Formula & System & Theory & Remark & Zn 2p core-level binding energy shift relative to the Zn average in the defect-free film [eV] \\
\hline
amorphous InGaZnO_x (In/Ga/Zn molar ratio 1/3/6) & Zn atom (with a share of the trapped electrons; neighbours O at 1.97, 2.09 and 2.21 Å; nearest metal Ga at 2.55 Å; 1.3 Å from the defect) at an O vacancy with one H 2.5 Å away (charge -1; as H on metal; the missing O was bonded to 1 Ga and 2 Zn; the metals nearest to the vacant site are Zn at 1.3 Å, Ga at 1.7 Å, Ga at 2.8 Å, Zn at 2.9 Å and Zn at 3.4 Å) & LAK ΔSCF on r²SCAN geometries & not checked against measurements; a learned potential made the glass; metals trap two of the electrons, and in HSE06 such forms are almost never as stable as charge +1; without the cell's charged background, about 0.2 eV higher per unit of positive charge & 0.03 \\
amorphous In-Zn mixed oxide with a molar In-to-Zn ratio of 1:5 & Zn atom (neighbours O at 1.94, 1.95, 1.99 and 2.04 Å; nearest metal Zn at 2.76 Å; 2.49 Å from the defect) at interstitial H (charge +1; as a hydroxyl; nearest metals Zn at 2.2 Å, Zn at 2.4 Å, Zn at 2.5 Å, Zn at 2.6 Å and Zn at 3.0 Å) & LAK ΔSCF on r²SCAN geometries & not checked against measurements; a learned potential made the glass; includes a lasting rearrangement of the glass; without the cell's charged background, about 0.2 eV higher per unit of positive charge & 0.30 \\